[Ti(C6H5O)(OH)(H2O)4]2+ (solvent: water), octahedral, singlet, ligand bound by 1 phenolic O; ligand, in any protonation state: phenolate; ωB97M-V/SMD//B3LYP-D4 with no outer waters; HOMO energy: -9.011 eV; LUMO energy (may be a diffuse state): -0.696 eV; continuum solvation energy: -915.2 kJ/mol; dipole moment (about the center of mass): 20.16 D
aqueous [Ru(C3H2O4)2(OH)(H2O)]²⁻, octahedral, doublet, ligand bound by 4 carboxyl O; ligand, in any protonation state: malonate; ωB97M-V/SMD//B3LYP-D4 with no outer waters; HOMO energy: -8.349 eV; LUMO energy (may be a diffuse state): 0.034 eV; continuum solvation energy: -761.9 kJ/mol; dipole moment (about the center of mass): 7.25 D
aqueous [CeF3(OH)(H2O)3] complex, heptacoordinate PBP geometry, S = 0; ωB97M-V/SMD//B3LYP-D4 with no outer waters; HOMO energy: -11.078 eV; LUMO energy (may be a diffuse state): -0.812 eV; continuum solvation energy: -190.4 kJ/mol; dipole moment: 9.46 D
aqueous [Ba(C6H5O7)(OH)(H2O)6]²⁻, distorted bicapped square antiprismatic, singlet, ligand bound by 1 alcohol OH and 2 carboxyl O, protonated at coordinated alcohol O; ligand, in any protonation state: citrate; ωB97M-V/SMD//B3LYP-D4 with no outer waters; HOMO energy: -9.369 eV; LUMO energy (may be a diffuse state): 0.457 eV; continuum solvation energy: -841.6 kJ/mol; dipole moment (about the center of mass): 30.64 D
aqueous [VO(C5H7O2)(H2O)3]⁺, distorted octahedral, doublet, ligand bound by 2 carbonyl O; ligand, in any protonation state: acetylacetonate; ωB97M-V/SMD//B3LYP-D4 with no outer waters; HOMO energy: -9.284 eV; LUMO energy (may be a diffuse state): -0.157 eV; continuum solvation energy: -281.7 kJ/mol; dipole moment (about the center of mass): 8.09 D
aqueous [Sn(C6H4O2)(OH)4]²⁻, octahedral, singlet, ligand bound by 2 phenolic O; ligand, in any protonation state: catecholate; ωB97M-V/SMD//B3LYP-D4 with no outer waters; HOMO energy: -7.310 eV; LUMO energy (may be a diffuse state): 0.655 eV; continuum solvation energy: -814.4 kJ/mol; dipole moment (about the center of mass): 6.84 D
[Co(C2H3O2)2(H2O)4]⁺(aq), octahedral, singlet, ligand bound by 2 carboxyl O; ligand, in any protonation state: acetate; ωB97M-V/SMD//B3LYP-D4 with no outer waters; HOMO energy: -10.752 eV; LUMO energy (may be a diffuse state): -0.648 eV; continuum solvation energy: -316.0 kJ/mol; dipole moment (about the center of mass): 5.50 D
aqueous species TiO(C2H3O2)2(OH)2²⁻, distorted octahedral, singlet, ligand bound by 3 carboxyl O; ligand, in any protonation state: acetate; ωB97M-V/SMD//B3LYP-D4 with no outer waters; HOMO energy: -9.649 eV; LUMO energy (may be a diffuse state): 0.957 eV; continuum solvation energy: -868.6 kJ/mol; dipole moment (about the center of mass): 14.36 D
aqueous [Sn(C2H3O2)2(H2O)2] complex, distorted seesaw, singlet, ligand bound by 2 carboxyl O; ligand, in any protonation state: acetate; ωB97M-V/SMD//B3LYP-D4 with no outer waters; HOMO energy: -9.391 eV; LUMO energy (may be a diffuse state): 0.759 eV; continuum solvation energy: -97.2 kJ/mol; dipole moment: 7.84 D
[Rh(C2H4NO2)(H2O)4]2+ (solvent: water), octahedral, singlet, ligand bound by 1 amine N and 1 carboxyl O; ligand, in any protonation state: glycinate; ωB97M-V/SMD//B3LYP-D4 with no outer waters; HOMO energy: -10.645 eV; LUMO energy (may be a diffuse state): -0.243 eV; continuum solvation energy: -1034.3 kJ/mol; dipole moment (about the center of mass): 18.86 D
aqueous [Zr(H3SiO4)2(H2O)6]²⁺, dodecahedral, singlet, ligand bound by 2 O, protonated at O ×6; ligand, in any protonation state: silicate; ωB97M-V/SMD//B3LYP-D4 with no outer waters; HOMO energy: -11.260 eV; LUMO energy (may be a diffuse state): 0.272 eV; continuum solvation energy: -1001.1 kJ/mol; dipole moment (about the center of mass): 26.45 D
aqueous [Ba(HO2)(OH)(H2O)6] complex, distorted square antiprismatic, singlet, ligand bound by 1 OH, protonated at coordinated O; ligand, in any protonation state: peroxide; ωB97M-V/SMD//B3LYP-D4 with no outer waters; HOMO energy: -9.085 eV; LUMO energy (may be a diffuse state): 0.377 eV; continuum solvation energy: -180.4 kJ/mol; dipole moment: 11.52 D
aqueous [Fe(C3H2O4)(OH)(H2O)2]⁻, trigonal bipyramidal, quintet, ligand bound by 2 carboxyl O; ligand, in any protonation state: malonate; ωB97M-V/SMD//B3LYP-D4 with no outer waters; HOMO energy: -8.001 eV; LUMO energy (may be a diffuse state): 0.698 eV; continuum solvation energy: -386.8 kJ/mol; dipole moment (about the center of mass): 14.59 D
[Sc(C6H6O7)(H2O)4]⁺(aq), distorted pentagonal bipyramidal, singlet, ligand bound by 1 alcohol OH and 2 carboxyl O, protonated at carboxyl O and coordinated alcohol O; ligand, in any protonation state: citrate; ωB97M-V/SMD//B3LYP-D4 with no outer waters; HOMO energy: -10.170 eV; LUMO energy (may be a diffuse state): 0.435 eV; continuum solvation energy: -487.9 kJ/mol; dipole moment (about the center of mass): 24.12 D
aqueous [Au(NO3)2]⁻, linear, singlet, ligand bound by 2 O; ligand, in any protonation state: nitrate; ωB97M-V/SMD//B3LYP-D4 with no outer waters; HOMO energy: -9.573 eV; LUMO energy (may be a diffuse state): 0.500 eV; continuum solvation energy: -165.9 kJ/mol; dipole moment (about the center of mass): 4.03 D
aqueous [Hf(H3SiO4)2(OH)3(H2O)]⁻, octahedral, singlet, ligand bound by 2 O, protonated at O ×6; ligand, in any protonation state: silicate; ωB97M-V/SMD//B3LYP-D4 with no outer waters; HOMO energy: -10.425 eV; LUMO energy (may be a diffuse state): 0.547 eV; continuum solvation energy: -372.7 kJ/mol; dipole moment (about the center of mass): 8.00 D